Computed values

triclinic BaSr2TeSeS (No. 1), 1 + 1 superlattice by vdW-DF-cx (remark: doubtful: it includes the strain energy of another functional's geometry) => formation energy from the elements -2.18 eV atom⁻¹